Simulation summary

| crystal | symmetry | system | functional | remark | result | measured |
|---|---|---|---|---|---|---|
| tetragonal YAlN2 | P4/mmm, #123 | - | HSE06 | - | electron band mass 0.15 m_e | - |
| monoclinic Cd4SiSe6 | Cc, #9 | In(Si), substitution level 1/4 | r2SCAN | - | calculated largest gap near E_F 0.874 eV; calculated occupied-unoccupied gap 0.000 eV | undoped Cd4SiSe6 (monoclinic, Cc): band gap 1.95 eV |
| monoclinic Ca3Mg2Al7 | C2/m, #12 | Hg(Al) (6-fold site), substitution level 1/21 | HSE06 | - | electronic density of states near the Fermi level (within about 0.4 eV) 0.360 states/eV per atom | - |
| rhombohedral Ca4Ag3Bi | R-3m, #166 | - | r2SCAN+D3(BJ) | doubtful: it includes the strain energy of another functional's geometry | formation energy from the elements -0.48 eV atom⁻¹ | - |